Calculated properties

## Cs2CoSeSF in P3m1
hybrid DFT (HSE06) results
remark: doubtful: a label or description may not fit the structure that was computed
electron effective mass: 0.75 m_e

## (001)-oriented orthorhombic LaNiGe2 surface in Cmcm, d_slab = 8.4 Å
r2SCAN+rVV10 results
work function: 3.9 eV

## (100)-oriented tetragonal Ti2Pt2Pd surface in P4/mbm, d_slab = 7.3 Å
DFT (LDA) results
work function: 4.4 eV

## orthorhombic Hf2TiGeO8 in Pmmm, Zr replacing Ti (Zr_{Ti}), site fraction 1/4
DFT (r2SCAN) results
lattice constant a: 3.093 Å
lattice constant b: 6.599 Å
lattice constant c: 6.688 Å
mean distance from the doped site to its 6 nearest neighbours: 2.079 Å
change in volume per atom: 1.400 %

## orthorhombic Sc3Te4 in Pbam, neutral vacant Sc site (Va_{Sc}) (site 2 of 2), Sc-rich limit, 28-atom supercell
r2SCAN+SOC results
remark: doubtful: it includes the strain energy of another functional's geometry
formation energy: 2.1 eV

## (11-20)-oriented hexagonal ZnMoN2 surface in P63mc, d_slab = 4.3 Å
DFT (r2SCAN) results
surface energy: 2.0 J/m2

## (10-10)-oriented rhombohedral Ba2PtCuZn6 surface in R-3m, d_slab = 7.6 Å
DFT (r2SCAN) results
density of states within about 0.2 eV of the Fermi level: 0.520 states/eV per atom

## orthorhombic In2Al2P3As in Fmm2, neutral Al antisite on the In site (Al_{In}), 32-atom supercell, elemental reference states
DFT (r2SCAN) results
formation energy: -0.7 eV